Calculated properties

TiCr2 [Fd-3m], dilute As solute
functional: DFT (r2SCAN)
heat of solution of As on Ti's site: 0.77 eV
heat of solution of As on Ti's site at saturation: 3.72 eV
change of volume by one atom of As on Ti's site: -3.1 Å³